First-principles data

| Crystal | Symmetry | Functional | Remark | Result |
|---|---|---|---|---|
| Al₃CoV₁₂ | Pmmm, No. 47 | r2SCAN meta-GGA | - | calculated band gap 0.00 eV |
| a-Zr₀.₆Be₀.₄O₁.₆/4H-SiC stack | - | r²SCAN with hybrid band edges | a learned potential made the glass; this method failed a lab check: barrier for electrons | conduction band discontinuity (Zr₀.₆Be₀.₄O₁.₆ relative to 4H-SiC) 0.545 eV |
| Cd(0001) covered by MgAg(111) | - | r²SCAN+rVV10 | - | ideal work of separation (W_sep) 1.58 J/m^2; shortest distance across the interface 2.82 Å; Φ(MgAg) − Φ(Cd) 0.0955 eV |
| AgScO₂(0001) on top of PtF₄(110) | - | r²SCAN+rVV10 with HSE06 band edges | - | valence band lineup (AgScO₂ measured from PtF₄) 1.67 eV; conduction band lineup (AgScO₂ measured from PtF₄) 1.89 eV |